At the r²SCAN level, PdBe₅ (space group F-43m) shows an elastic tensor component C11 of 355 GPa, an elastic tensor component C12 of 50.7 GPa and an elastic tensor component C44 of 136 GPa.